Simulation summary

## Hf(OMe)4 adsorbed on β-Si3N4(0001) with 6.0 F and 6.0 NH per nm², 0.67 intact molecules per nm²
rev-vdW-DF2//r2SCAN+rVV10 results
remark: not checked against measurements; counts from the monomer, though the vapour can be largely dimers; at best metastable, as a reacted form is lower in r2SCAN+rVV10
electronic adsorption energy ΔE_ads, exothermic negative: -0.69 eV

## ZnMe2 adsorbed on bare bixbyite In2O3(111), coverage 0.56 per nm², reacted: split into ZnCH3 (on O) and CH3 (on O), 1 Zn-C bond opened
RPBE-D3//r2SCAN+rVV10 results
remark: not checked against measurements; electrons probably enter the slab's conduction band, so it's sensitive to the cell and method; other products may be lower
ΔE_ads, reactive, from the gas phase (exothermic < 0): -1.86 eV

## the reaction AlCpCl2* → AlCpCl* + Cl* on Al-terminated Al3Ta(110)
harmonic transition-state theory on RPBE//rev-vdW-DF2 results
log10(kf/s⁻¹) at 200 °C: 10.0
log10(kf/s⁻¹) at 300 °C: 10.6
log10(kf/s⁻¹) at 400 °C: 11.0
base-10 logarithm of the per-site reverse rate constant in s⁻¹ at 300 °C and unit coverages: 12.7
log10 of the reactive sticking probability at 300 °C: 0.0

## vitreous SiO2, reaction Si-O + H2O → Si-OH + H-O of one molecule with one Si-O bond, final state, one representative site with initial d(Si–O) = 1.63 Å and ∠Si–O–Si = 126°, attacked Si neighbors 4 O, leaving O neighbors 2 Si
r2SCAN+rVV10 results
remark: a learned potential made the glass
attacked-Si Bader charge: 3.26 e
atoms-in-molecules (AIM) net charge of the leaving oxygen: -1.49 e
Bader charge q of the O from the incoming molecule: -1.47 e
Bader charge on the transferred H atom: 0.68 e

## Al7GaN8 (Cm, no. 8), interstitial Mo atom (Mo_i), chemically ordered alloy
DD-RSH-CAM results
remark: the guest may have taken a host atom's site
nearest-neighbor Mo-N distance (charge state +5): 1.88 Å

## hexafluoroacetylacetone (enol) adsorbed on diamond(100)-(2×1), with one H on each dimer atom, 0.99 intact molecules per nm²
ωB97M-V//r2SCAN+rVV10 results
remark: not checked against measurements
electronic adsorption energy ΔE_ads, exothermic negative: -0.62 eV

## amorphous InGaZnO4 (cooled at 270 K/ps), O atom (bonded to 1 In, 1 Ga and 1 Zn; 3.00 Å from the defect) at an O vacancy holding one H (charge +1; as H on metal; the missing O was bonded to 2 In and 1 Ga; nearest metals Ga at 1.5 Å, In at 2.2 Å, In at 2.7 Å, Ga at 3.5 Å and Ga at 3.6 Å)
DFT (r2SCAN) results
remark: such values missed their lab check; a learned potential made the glass
nuclear quadrupole coupling constant C_Q of ¹⁷O: 5.71 MHz
quadrupolar asymmetry parameter ηQ: 0.53

## V_In + H near the interface of a-Al2O3 on a-In3GaZn2O8, at a depth of 2.3 Å in amorphous In3GaZn2O8 from interface 1
DFT (r2SCAN) results
remark: one site in one model; the passivant doesn't stay bonded at the defect; this method missed its lab check
d(O-H), q = +1: 0.980 Å
harmonic O-H stretch frequency at charge +1: 3447 cm⁻¹
anharmonic O-H stretch vibration wavenumber, q = +1: 3191 cm⁻¹
harmonic O-D stretch wavenumber at charge state +1: 2509 cm⁻¹
anharmonically corrected O-D stretch wavenumber for charge state +1: 2374 cm⁻¹

## unsupported (100) thin film of β-phase (C2/m) Ga2O3 with a thickness of 6 cation layers, clean (2×1) slab, indexed to a 12.2 Å × 3.0 Å × 5.8 Å cell
r2SCAN+rVV10 results
remark: this method missed its lab check
expansion (+) or contraction (−) of the 1–2 cation layer spacing relative to bulk (numbering starts at the outermost layer, both faces averaged): -0.2 %
expansion (+) or contraction (−) of the 2–3 cation layer spacing relative to bulk (numbering starts at the outermost layer, both faces averaged): -1.1 %
expansion (+) or contraction (−) of the 3–4 cation layer spacing relative to bulk (numbering starts at the outermost layer, both faces averaged): -0.1 %

## disilicon dinitride oxide (Cmc2_1, no. 36), N vacancy (V_N), charge 0, spin 1/2, about C1 symmetry, nucleus: Si with 1 O at 1.62 Å and 3 N at 1.72 to 1.73 Å, 3.04 Å from the atom with the most spin
DD-PBE0 on HSE06 geometries results
remark: a lower, rearranged state exists; the state is in doubt
integrated spin magnetization in the atom's Voronoi volume: 0.009 electrons

## the gas-phase dissociative electron attachment e⁻ + MoF2Cl → MoF2 + Cl⁻
ωB97M-V//ωB97X-D3(BJ) results
remark: not checked against measurements
thermodynamic threshold energy at 0 K: 0.58 eV

## monoclinic ZrO2 (P21/c), interstitial C
G0W0 from r2SCAN + r2SCAN relaxation energies results
remark: a lower state may be missing; a charge may not be stable; the host's gap may be too narrow; not converged with the cell's size; not checked against measurements
(+2/+1) defect level above the top of the valence band: 3.71 eV
(+1/0) defect level above the top of the valence band: 3.61 eV